When trigonal HfBaAs2O8 in P-3, no. 147 is calculated with PBEsol, the GH is 28.04 GPa, the aggregate Young's modulus Y (VRH) is 65.57 GPa, the second-order elastic constant C11 is 63.26 GPa, the second-order elastic constant C12 is -0.23 GPa and the second-order elastic constant C13 is 28.54 GPa.
We ran r2SCAN on Si3C in P31m and found that its GH is 104.3 GPa, its aggregate Young's modulus Y (VRH) is 250.8 GPa, its ω_max(Γ) of the simulation cell is 819.3 cm^-1, its mixing enthalpy (reference states: Si and C, both in space group P63/mmc) is 50.16 meV atom⁻¹, its Poisson's ratio νH in the Hill approximation is 0.202 and its empirical Vickers hardness estimate is 15.75 GPa.